DFT results

Q: What does optB88-vdW give for Ru4Ca2Sr2SiGe3 in I4mm?
A: The N(E) within ~0.4 eV of E_F is 0.441 states/eV per atom.

Q: What does r2SCAN give for Mn3Ir3CrV in P-6m2 (uniaxial [11-20] strain of -1%) (remark: without LO-TO splitting)?
A: The highest optical phonon frequency at Γ is 284 cm^-1.

Q: What does HSEsol+SOC give for Rh3Al in Pm-3m (on the lattice of Rh3Ga)?
A: The computed E_g is 0.00 eV.

Q: What does r2SCAN give for CoVSi in F-43m ((001) biaxial strain, ε = +1.6%)?
A: The lowest q = 0 optical phonon frequency ν_opt (minus sign if imaginary) is 291.1 cm^-1, the directionally averaged lattice thermal conductivity κ_L at 300 K is 52.72 W/(m·K), the lattice thermal conductivity κ_⊥ (normal to c) at 300 K is 50.98 W/(m·K), the lattice thermal conductivity parallel to c (300 K) is 56.21 W/(m·K) and the Tr(κ_L)/3 at 300 K with zero isotopic mass variance is 53.56 W/(m·K).

Task: estimate the r2SCAN result for Ga3AlPt4Ge4 in P-43m.
Answer: lattice constant a 5.957 Å, density 10.27 g/cc and mean nearest-neighbour (NN) spacing 2.568 Å

Task: estimate the r²SCAN+D3(BJ) result for Al2CO (aluminum monoxycarbide) in P-4m2 ((001) biaxial strain, ε = +1.5%).
Answer: computed E_g 1.71 eV

Q: What does r2SCAN give for Au2BaSiTe3Se in P1 (uniaxial [100] strain of -0.8%)?
A: The strain energy per atom is 0.152 meV/atom and the stress along the uniaxial loading direction (positive for tension) is -0.186 GPa.

Task: estimate the LDA+U result for InNi4Nd in F-43m.
Answer: magnetic moment 0.50 Bohr magnetons per atom

Q: What does HSE06+D3(BJ) give for SnHf2S3Se3 in P3m1 ((0001) biaxial strain, ε = +1.5%)?
A: The computed E_g is 1.03 eV.

Task: estimate the PBEsol+SOC result for AuCu3 in Pmmm.
Answer: computed E_g 0.00 eV
When AuCu3 (phase not stated) is measured, the band gap is 0 eV (metallic, no gap).

Task: estimate the rev-vdW-DF2 result for Ga2In2AsSb3 in Pmm2 ((100) biaxial strain, ε = +2%).
Answer: strain energy per atom 5.884 meV/atom and average in-plane stress (tensile positive) 1.530 GPa

Q: What does TM give for La5ScIn2N2 in I4/mmm?
A: The V/N is 25.0 A^3/atom.